Na3As (10-10)/cubic HfO2 (110) was studied in r2SCAN+rVV10 with HSE06 band edges, where its valence offset (film less substrate) equals 3.04 eV and its conduction offset (film less substrate) equals -1.68 eV.

Within r2SCAN+rVV10 with HSE06 band edges, LiNbO2 (0001) with a W2C (010) overlayer (remark: this method failed a lab check: a barrier's change between two metals on one substrate) is found to have an electron barrier of 2.24 eV and a hole barrier of 0.12 eV.

the Ni3Sc/a-ZrO2 interface was studied in DFT (r2SCAN) (remark: a learned potential made the glass), where its work function of the parted electrode equals 3.463 eV and its unrelaxed work of separation equals 3.172 J/m².

Within HSE06 with spin–orbit coupling, the InAs1−xSbx (x = 0.125)/InP1−xSbx (x = 0.3125) interface on InAs0.875Sb0.125(001) is found to have a hole barrier from the first layer into the second of -0.018 eV and a computed first layer's gap of 0.130 eV.

crystalline MoTiN2 on amorphous HfO2 was studied in r2SCAN with HSE06 band edges (remark: a learned potential made the glass; doubtful), where its hole barrier equals 4.22 eV.

Within r2SCAN+rVV10, P-6m2 NbN(10-10) on Pm-3m RuAl(110) is found to have a work of separation of 3.30 J/m², a shortest distance across of 1.98 Å and a contact potential of 0.81 eV.

CsAgO (101)/Ta3N5 (001) was studied in r2SCAN+rVV10 with HSE06 band edges, where its valence offset (film less substrate) equals -0.43 eV and its conduction offset (film less substrate) equals 0.07 eV.

Within HSE06 with spin–orbit coupling, In0.5Ga0.5P/GaP0.875Sb0.125 on GaP0.9375Sb0.0625(001) is found to have an electron barrier from the first layer into the second of 0.003 eV, a hole barrier from the first layer into the second of -0.239 eV, a computed first layer's gap of 1.978 eV and a computed second layer's gap of 1.742 eV.